DFT results

rhombohedral MoBaF6 (#166)
functional: PBEsol+SOC
magnetic moment: 0.25 μB per atom